Computed values

| Compound | Symmetry | Case | Functional | Remark | ΔE_sub [eV] |
|---|---|---|---|---|---|
| MoTiW2Se8 | Cm | Ta-for-W substitution (Ta_W) (site 2 of 2), 1-in-4 replacement | MS1 | doubtful: it includes the strain energy of another functional's geometry | -0.7 |
| Cu6NiRh | P4/mmm | Li-for-Cu substitution (Li_Cu) (next to 8 Cu and 4 Rh), 1-in-24 replacement | r2SCAN | - | -0.3 |
| ScNa2SbTe4 | P2/m | Ti-for-Sb substitution (Ti_Sb), 1-in-4 replacement | HSE06 | - | -2.1 |
| Ga4Cu3InO8 | Pmm2 | Pb-for-Ga substitution (Pb_Ga) (site 1 of 2), 1-in-8 replacement | r2SCAN+SOC | - | 5.1 |
| InTlCu2S4 | I-4 | Ti-for-In substitution (Ti_In), 1-in-4 replacement | r2SCAN-L | - | -1.4 |
| ZnCoSb | F-43m | Pb-for-Sb substitution (Pb_Sb), 1-in-8 replacement | r2SCAN | - | 1.0 |
| B2 CoGa | Pm-3m | Zr substituting for Ga, 1 in 16 | r2SCAN | doubtful: the cells may be in different spin or electronic states, so their differences needn't come from the stated change | -0.8 |
| ordered Sn0.6Ge0.4Se2 | P-3m1 | Ga-for-Sn substitution (Ga_Sn) (site 2 of 2), 1-in-9 replacement | rVV10 | - | 0.3 |
| TaRh6Pt5 | Cmmm | Au substituting for Pt (site 2 of 3), 1 in 15 | r2SCAN+SOC | doubtful: it includes the strain energy of another functional's geometry | 0.8 |
| ordered Mg0.25Cd0.25Zn0.5Se | I-42m | Cu-for-Mg substitution (Cu_Mg), 1-in-5 replacement | LDA | doubtful: it includes the strain energy of another functional's geometry | 3.2 |
| AlB3N4 | P-43m | Ga substituting for B, 1 in 12 | MACE-MPA-0 (machine-learned potential) | - | 2.0 |
| Sc9Mg3O2 | P-3m1 | Zn-for-Mg substitution (Zn_Mg) (site 1 of 2), 1-in-6 replacement | LDA | doubtful: it includes the strain energy of another functional's geometry | -0.7 |
| LiRb2AsO4 | Cmc21 | N-for-O substitution (N_O) (site 3 of 3), 1-in-24 replacement | PBEsol | - | 5.0 |
| Nb4Ta2CN5 | P-6m2 | O-for-N substitution (O_N) (site 1 of 3), 1-in-20 replacement | r2SCAN+D3(BJ) | - | -1.7 |
| GaHf2C | P63/mmc | Zn-for-Ga substitution (Zn_Ga), 1-in-8 replacement | N12 | doubtful: it includes the strain energy of another functional's geometry | 1.1 |
| ordered Cd0.2Zn0.8O | I-4 | P-for-O substitution (P_O) (next to 1 Cd and 3 Zn), 1-in-15 replacement | r2SCAN | - | 4.5 |